Compound	Symmetry	Case	Functional	Result
ZrHf2TiS8	C222	+2% uniaxial strain along [001]	GGA-PBE	strain-induced change in total energy 2.313 meV/atom; uniaxial tensile stress (negative in compression) 1.619 GPa
zinc-blende indium phosphide	-	+3.6% shear deformation between [110] and [001]	PET-OMAD-S (machine-learned potential)	strain-induced change in total energy 4.502 meV/atom; shear stress component 1.551 GPa
Ag-In compound AgIn	P-6m2, No. 187	under uniaxial strain of +1% in the [11-20] direction	SevenNet-0 (machine-learned potential)	strain-induced change in total energy 0.018 meV/atom; uniaxial tensile stress (negative in compression) 0.024 GPa
Fe-Co-Ni compound FeCo2Ni	C2/m, No. 12	under uniaxial strain of +3% in the [010] direction	PET-OMat-S (machine-learned potential)	strain-induced change in total energy 5.259 meV/atom; uniaxial tensile stress (negative in compression) 4.656 GPa